Computed values

compound	symmetry	method	compression modulus [GPa]
Na3In2AlTe6	I-42d	r²SCAN+rVV10	22
Y6Co2Zn	#71	r²SCAN	53
Y5Sb4	#64	r²SCAN	65
CdZn2Sn3N6	I-4	r²SCAN+rVV10	149